CuAu-I GaAlAs₂, Cr at an interstitial site (Crᵢ), ordered phase of the alloy; HSE06 (remark: this charge state isn't settled); distance from the Cr atom to its nearest neighbour, As (charge +1): 2.54 Å